Compound; Space group; Functional; Result
ZrWSn2S8; #12; HSE06 hybrid DFT; formation energy -0.7 eV atom⁻¹
BaCuBiTe3; #11; DFT (PBEsol); Debye temperature ΘD from the average sound velocity 171.6 K